Task: estimate the ωB97X-D3(BJ) result for the entrance-channel complex of the gas-phase Al(CH3)3 + CH3CH2OH → Al(CH3CH2O)(CH3)2 + CH4 protolysis (singlet state).
Answer: Al-C distance (bond that the reaction breaks) 1.98 Å, Al-C Mayer bond order (bond that the reaction breaks) 1.02, H-O distance (bond that the reaction breaks) 0.97 Å, H-O Mayer bond order (bond that the reaction breaks) 0.94, Al-O distance (bond that the reaction forms) 2.01 Å and Al-O Mayer bond order (bond that the reaction forms) 0.41

Task: estimate the binary-encounter-Bethe (BEB) theory on Hartree-Fock orbitals with an ωB97M-V threshold result for gaseous GeCl(OMe) (name: chloro(methoxo)germanium) (remark: this method missed its lab check).
Answer: peak total electron-impact ionization cross section 10.5 Å²

Task: estimate the PBEsol (partly with r2SCAN force constants) + T-matrix result for Se on O's site in rutile SnO2 in P42/mnm (neutral, Se relaxed off the site) (remark: not checked against measurements).
Answer: lowest resonant phonon-scattering frequency (sharp or broad, from the scattering phase shifts) 2.5 THz

Q: What does HSE06 ΔSCF on r2SCAN+rVV10 geometries give for a surface Ga atom (bonded to 5 O; 1.7 Å below the adsorbate-free surface's top heavy atom) beside reacted SiHMe3 (split into C3H9Si (on O) and H (on Ga)) on bare (010) β-Ga2O3 (coverage = 0.73/nm2) (remark: its lab check passed, but had no case like this; the surface is metastable, as it has a lower form; other products may be lower)?
A: The core-level Ga 2p3/2 binding-energy shift (relative to the substrate's own line) is 0.05 eV.

Task: estimate the DFT-r2SCAN result for a recoil event initiated on the hafnium sublattice of hafnium dioxide (HfO2) (monoclinic P2_1/c baddeleyite structure with a < b < c and β = 99°, CN = 7 (O), 192-atom cell, 0 K, knock-on direction [-1 -0.09 0.02], 47° off aiming at a bonded neighbour, line of flight 0.8 Å from the O atom 3.5 Å in front, one MD trajectory after a 51.4 eV recoil) (remark: not checked against measurements).
Answer: energy stored in the relaxed damage 11.92 eV

Task: estimate the r2SCAN+rVV10 result for the reaction Si2H5* → SiH2* + SiH3* (decomposition of an adsorbed fragment; the group's SiH3 moves to a surface Ge atom that is bonded to its site, and its Si atom bonds to a surface Ge atom that is bonded to its site) at neighbouring atoms of two dimers in one row (Ge-Si2H5 and Ge-H) on clean Ge(001)-(2×1) apart from the reaction site (2.56 nm² supercell) (remark: not checked against measurements; a state with two lone dangling bonds may have a lower, spin-polarized form).
Answer: reaction energy 0.01 eV

Q: What does r2SCAN+rVV10 on rescaled rev-vdW-DF2 geometries give for inward O diffusion at Ir(100) (O areal density 1.7 nm⁻², from the energetically preferred site in the top 2.15 Å to that 2.15–4.3 Å below the surface) (remark: not checked against measurements; the real surface reconstructs, unlike this one; the saddle leads to a state with a displaced host atom; not the effective barrier, as the route passes a lower minimum that would trap the atom)?
A: The energy of the saddle point relative to the starting site (without zero-point energy) is 1.84 eV.

Task: estimate the r2SCAN molecular dynamics result for one impact of a neutral 25 eV Ar atom on Si(110):H (1 H on each outermost Si) (perpendicular incidence, path 1.30 Å from H lying 1.2 Å above the top and 1.31 Å from Si lying at the top itself, slab temperature 0 K, depths referenced to the highest host atom, positive downward) (remark: one trajectory, not a mean).
Answer: kinetic energy of the projectile (at 1.2 fs) 25.01 eV, kinetic energy of the projectile (at 7.1 fs) 24.88 eV, kinetic energy of the projectile (at 13.1 fs) 24.07 eV, kinetic energy of the projectile (at 19.2 fs) 21.86 eV, kinetic energy of the projectile (at 25.9 fs) 18.02 eV and kinetic energy of the projectile (at 34.1 fs) 12.96 eV

Q: What does r2SCAN+rVV10 give for a zero-bias junction of FE ZrO2(001) (Pca2_1) with Ti-terminated TiN(111) on both sides (8 cation planes thick, rock-salt TiN strained to fit the film, abrupt single-domain model, polarization counted from cubic fluorite, with 1/2 O added for each outermost cation at its top interface, at the bottom electrode) (remark: this method missed its lab check; a band edge is near the Fermi level in r2SCAN+rVV10, so carriers may spill into the film; electrons in the film probably pin an interface's barrier; includes any change in the interface's bonding)?
A: The change in the electron barrier on polarization switching (pointing away from the electrode minus toward it) is 0.66 eV.

Task: estimate the r2SCAN on PBEsol geometries result for Ar replacing Ta at a ⟨100⟩ dislocation of edge character in tantalum metal (Ta) in No. 229 (b = ⟨100⟩, line direction ⟨011⟩, slip plane (011), defect spacing of 9.3 Å along the line) (remark: this method missed its lab check).
Answer: binding energy to the dislocation (positive if they attract) 2.29 eV

Q: What does DFT-r2SCAN give for Ga_i near the a-Al2O3/a-InGaZn4O7 interface (4.6 Å from interface 2 in a-Al2O3, bonded to 4 O for q = +3 and to 1 O for q = +1) (remark: one site in one model; shallow levels aren't counted; includes a wider rearrangement of the stack; the defect moves or rebonds away from this site; its depth differs with its charge)?
A: The stable charge across the gap of amorphous InGaZn4O7 is 3 e.

Task: estimate the r2SCAN on HSE06 geometries result for B on Ga's site next to Sc on Ga's site in wurtzite GaN in P63mc (charge +1, spin 1/2, about Cs symmetry, nucleus: Ga with 4 N at 1.92 to 2.03 Å, 5.22 Å from the atom with the most spin, mean of 2 alike) (remark: the isotropic part lacks core polarization; in a test radical the isotropic part was over 25% off the all-electron value).
Answer: isotropic ⁶⁹Ga hyperfine coupling a -12.0 MHz and axial ⁶⁹Ga hyperfine coupling b (A∥ = a + 2b) 0.96 MHz

Q: What does DFT-r2SCAN give for an Al-on-N antisite defect (Al_N) in wurtzite aluminum nitride in No. 186 (q = +4) (remark: metastable, as the same atoms form a lower defect)?
A: The Bader charge of Al (one atom 0.8 Å from the defect's centre) is 1.23 e, the Bader charge of Al (mean over 2 atoms 2.1 Å from the defect's centre) is 2.25 e, the Bader charge of N (mean over 2 atoms 2.4 Å from the defect's centre) is -2.47 e, the Bader charge of N (mean over 2 atoms 2.5 Å from the defect's centre) is -2.44 e, the Bader charge of Al (one atom 2.5 Å from the defect's centre) is 2.38 e and the Bader charge of Al (one atom 2.9 Å from the defect's centre) is 2.25 e.

Q: What does optB86b-vdW on r2SCAN geometries give for germanium impurity atoms dissolved in purple gold (AuAl2) in No. 225 (Δμi ≤ 0 and vacancy E_f ≥ 0 as the only bounds on the rich limits, no limits from other compounds) (remark: the same calculation in r2SCAN missed its lab check)?
A: The equilibrium activation energy of diffusion by Al vacancies, from its most stable site (Au-rich) is 1.74 eV and the equilibrium activation energy of diffusion by Al vacancies, from its most stable site (Al-rich) is 3.21 eV.

Q: What does HISS give for interstitial H at the interface between SiO2 and Si0.5Ge0.5(001) strained to the Si lattice (0.9 Å inside a-SiO2 from interface 2, coordinated by 1 O (q = +1) or 1 Si (q = -1)) (remark: one site in one model; its rebonding leaves an atom further out short of a bond; the same calculation in HSE06 missed its lab check)?
A: The transition level above valence band of Si0.5Ge0.5 (+1/0) is 0.44 eV and the transition level above valence band of Si0.5Ge0.5 (0/-1) is 0.65 eV.

Task: estimate the DFT-r2SCAN result for an additional Br atom in a-Ti42Si8N50 (no ZPVE, mean of per-cell values) (remark: not checked against measurements; the glass itself settled at a site, which makes this unsure; a most stable site has a host atom moved to another place, and a lower one may have been missed; a cell of the glass isn't fully settled; a site's energy may be too low, if the glass itself settled; a learned potential made the glass).
Answer: solution energy at the most stable site (per atom, from Br2 gas) -1.30 eV

Task: estimate the r2SCAN on r2SCAN+rVV10 geometries result for a free-standing (111) film of 6 cation layers cut from monoclinic (P21/c) HfO2 (bare, doped with 1 La for Hf and 1 interstitial H per 49 Å² cell, dopants in the second cation layer) (remark: not checked against measurements).
Answer: solution energy (taking up hexagonal La2O3 and H2O and giving off monoclinic HfO2) -0.069 eV per La and change on doping in the vacuum-level step (face near the dopants minus far face) -0.29 eV

Q: What does DFT-r2SCAN give for an O atom (bonded to 4 In at 2.09 to 2.45 Å) in In2O3 with an amorphous structure (defect-free quenched configuration #7) (remark: such values missed their lab check; a learned potential made the glass; the sign means little, as η is near 1)?
A: The quadrupole coupling C_Q of ¹⁷O is -2.77 MHz and the field-gradient asymmetry η is 0.94.

Q: What does LC-ωPBE-D3(BJ)/SMD//B3LYP-D4 give for the aqueous oxidation of the Si-H bond of Si(SiH3)3-H (a cluster model of silicon) by HO2⁻ (6 further explicit waters, etchant at 1 mol/L, one-step oxidation) (remark: this method missed its lab check)?
A: The Gibbs energy barrier at 25 °C (largest rise from the reactants or any minimum reached first) is 131.9 kJ/mol and the log10 of the Eyring rate per bond in s⁻¹ (25 °C, 1 mol/L of etchant) is -10.3.

Task: estimate the DFT-r2SCAN result for He hopping between interstitial positions in intermetallic Ru2Al3 in No. 139 (at the highest-energy saddle point for 3D diffusion, He coordinated by 2 Ru and 2 Al).
Answer: Bader charge of He -0.20 e and Bader volume of He 3.7 Å³

Task: estimate the DFT-PBEsol result for the band of the Si-O stretch of OH bonded to Si (2 modes per cell) at the reacting site after the step O-HfBr3* + NH3 → O-HfBr2(NH2)* + HBr (earlier: HfBr4 binds at O-H and loses Br as HBr) on OH-terminated α-cristobalite SiO2(101) with 4.9 single Si-OH groups per nm² (1.6 nm² surface cell) (remark: another conformer than in r2SCAN+rVV10; the product may have lower forms).
Answer: mean length of the stretching bonds 1.619 Å

Q: What does RPBE//rev-vdW-DF2 give for the reaction Ti(N(CH3)2)2Cl2* → Ti(CH3NCH2)(N(CH3)2)Cl2* + H* on Al-terminated Al3Ti(110) precovered with 17.1 H per nm² (supercell area of 1.4 nm²) (remark: the layer rearranges into a higher form than its reference, and a lower one may exist; the barrier may be far too high, as the path may not begin at the reactant's lowest pose; the search may have missed a lower arrangement of the layer; the barrier may be too low, as DFT didn't follow the whole path; the reactant is unbound in this method, so this means little)?
A: The activation barrier from the adsorbed reactant is 1.37 eV.

Q: What does CCSD(T)//ωB97X-D3(BJ) give for the gas-phase dissociative electron attachment e⁻ + Ti(vinyl)4 → Ti(vinyl)3⁻ (rearranged) + C2H3 (remark: not checked against measurements; a ground state's spin is unsure)?
A: The thermochemical threshold energy at 0 K is 2.30 eV.

Task: estimate the LAK on r2SCAN geometries result for an O atom (bonded to 2 Ga and 2 Zn; 3.33 Å from the defect) at interstitial H (charge -1; as a hydroxyl; nearest metals Ga at 2.4 Å, Zn at 2.7 Å, Ga at 2.7 Å, Ga at 3.0 Å and Zn at 3.1 Å) in amorphous gallium zinc oxide with an atomic Ga:Zn ratio of 2:1 (remark: such values missed their lab check; a learned potential made the glass; metals trap two of the electrons).
Answer: quadrupole coupling C_Q of ¹⁷O 2.07 MHz